Formula  Space group  Case  observed  Theory  Remark  Work function [eV]
ZrTeSe  -  two-dimensional (2D) nanosheet  -  DFT (PBE)  doubtful  4.8
AuAg(10-10) surface  R-3m, No. 166  5.1 Å film  -  revPBE  -  4.7
NiRu(101) surface  P4/mmm, No. 123  4.2 Å film  -  DFT (PBE)  -  5.1
NbRu₂Ti(110) surface  Fm-3m, No. 225  8.7 Å film  -  DFT (PBE)  -  4.4
IrWO₅(010) surface  Amm2, No. 38  3.9 Å film  -  DFT (PBE)  -  5.5
SnSTe  P3m1, No. 156  two-dimensional (2D) nanosheet, 2 layers  -  rev-vdW-DF2  -  5.0
Ru5Ni  Pmn21  (100) surface, 8.1 Å film  -  r2SCAN+rVV10  -  4.6
SnGeSb₄Se₈  -  two-dimensional (2D) nanosheet  -  DFT (PBE)  doubtful  4.9
carborundum(11-20) surface  P6₃/mmc, No. 194  4.3 Å film  SiC (phase not stated): work function = 3.5 eV (effective Richardson value, thermionic emission)  DFT (PBEsol)  -  5.7
ZrCuSiP(100) surface  P4/nmm, No. 129  7.1 Å film  -  DFT (PBEsol)  -  4.7
GeNiSi  -  (110)-oriented film, about 8 Å thick, with V for the outermost Si  -  DFT (PBEsol)  -  4.4
titanium(IV) selenide  -  Bi on the Ti site in a sheet, 8.33% Bi  -  optB88-vdW  -  5.6
TiMoC  I-4m2  (100) surface, 6.3 Å film  -  DFT (LDA)  -  4.3
elemental rhodium  -  (111)-oriented film, about 11 Å thick, with Pt for the outermost Rh  -  DFT (PBEsol)  -  5.7
Ti₂WSi₆  -  (100)-oriented film, about 8 Å thick ({001} on the underlying tetragonal axes)  -  DFT (PBEsol)  -  4.2
VPt₂  -  (001)-oriented film, about 13 Å thick  -  r2SCAN+rVV10  -  5.3
CoAu(110) surface  P4/mmm, No. 123  3.9 Å film  -  DFT (PBE)  -  5.1
TiCoSi(100) surface  Pnma, No. 62  12.1 Å film  -  DFT (PBEsol)  -  4.9
HfSnMoS₆  -  Ga on the Sn site in a sheet, 1 in 4  -  DFT (PBEsol)  doubtful  5.4
ScBC  P63/mmc  (11-20) surface, 4.4 Å film  -  DFT (PBEsol)  -  3.4
Fe₃Ni₂(100) surface  C2/m, No. 12  5.7 Å film  -  AM05  -  4.2
MnFeTe₂(10-10) surface  P-3m1, No. 164  10.8 Å film  -  DFT (LDA)  -  4.8
TiIn(110) surface  P4/mmm, No. 123  8.4 Å film  -  DFT (PBE)  -  4.1
IrPd  R-3m  (11-20) surface, 5.4 Å film  -  DFT (r2SCAN)  -  5.1
MgAg₃(100) surface  I4/mmm, No. 139  6.1 Å film  -  DFT (r2SCAN)  -  4.0
rock-salt titanium(IV) carbide(110) surface  Fm-3m, No. 225  15.3 Å film  work function = 3.7 eV ((110) face)  DFT (LDA)  -  4.3
T′-phase lanthanum copper oxide(100) surface  -  4.0 Å film  -  optB88-vdW  -  4.7
rammelsbergite (NiAs2)  Pnnm  (100) surface, 11.7 Å film  -  DFT (PBEsol)  -  4.8
CaPd₂Ge₂(100) surface  I4/mmm, No. 139  8.7 Å film  -  optB88-vdW  -  4.3
In₆Al(100) surface  C2/m, No. 12  11.7 Å film  -  DFT (LDA)  -  4.1
titanium monosilicide  -  (010)-oriented film, about 9 Å thick, with C for the outermost Si  -  DFT (r2SCAN)  -  2.8
WMoN₂(11-20) surface  P3m1, No. 156  4.4 Å film  -  DFT (PBEsol)  -  3.7